{"compound": "In2Ga4Se3S3", "space_group": "Cm, No. 8", "system": "ultrathin sheet, number of layers: 2", "method": "DFT (LDA)", "remark": "doubtful", "electron affinity [eV]": 4.7}